HSE06-D3(BJ)//r2SCAN+rVV10 gives the etch step (*O)2TiF2 + HF(g) → (*O)TiF3 + *OH (HF breaking the Ti-O back bond; once the site has reacted with 1 HF; Ti in place of the reacting Si atom; the site also has a dative bond to *OH) on α-cristobalite SiO$_{2}$ cut along the (101) plane and hydroxylated to 4.9 Q³ Si–OH groups per nm² (1.63 nm² surface cell) (remark: not checked against measurements) an E$_{ads}$ of the reactant (negative if bound) of -0.67 eV and a ΔE$_{rxn}$ from isolated reactants to product of -0.34 eV.
RPBE gives Cu at the (20-21)[1-210] symmetric tilt grain boundary in hcp Ru (1.39 solute atoms per nm²) (remark: the same calculation in r2SCAN missed its lab check) a minimum segregation energy over all sites, relative to the most stable bulk Ru site (negative if bound) of -0.56 eV.